First-principles data

With LDA, we obtain for In2AlN3 (P3m1) (+0.5% uniaxial strain along [0001]) a volume of 14 Å³ per atom. With CHGNet 0.3.0 (machine-learned potential), we obtain for Co1 Fe1 Ni1 Pd1 (P2/m) (under biaxial strain of +0.5% in the (001) plane) a volume of 12 Å³ per atom. Calculations on Ba1 Mn1 P2 V1 (I-4m2) ((001) plane strained biaxially by -2.25%, remaining dimensions unchanged) with GGA-PBEsol yield a magnetic moment of 0.2 μB per atom. With GGA-PBEsol, we obtain for Fe13Ge3 (Pm-3m) (+1.5% biaxial strain in the (001) plane, other dimensions held) a magnetic moment of 1.6 μB per atom. Calculations on Hg2 Mg1 Pb2 Te5 (Imm2) with GGA-PBEsol yield a volume of 39 Å³ per atom. Calculations on La2 Mg1 O6 Si1 (R-3) (under biaxial strain of -2.4% in the (0001) plane) with HSE yield a lattice constant a of 5.260 Å, a lattice constant c of 13.28 Å, a density of 6.674 g/cm³, a mean distance to the nearest neighbour of 1.937 Å, a shortest distance from La to its first shell of neighbours of 2.477 Å and a longest distance from La to its first shell of neighbours of 2.787 Å. With GGA-PBEsol, we obtain for Mo3AsP2 (R32) (R32 order with 58% unlike pairs) a volume of 15 Å³ per atom. With r²SCAN, we obtain for YIrIn (C2/m) a mean distance from the Ir site to its 9 nearest neighbours of 2.858 Å.